H abstraction from CH3CH2I* forming CH3CHI* and H* on Mo(110) functionalized with 2.3 acac per nm², 1.75 nm² cell, acac: acetylacetonate | optB88-vdW//rev-vdW-DF2 (remark: the same calculation in rev-vdW-DF2 missed its lab check on clean surfaces' barriers; the layer has a lower arrangement that the search missed; any barrier to entering the layer is left out) | energy of the transition state relative to the gas-phase reactant 0.01 eV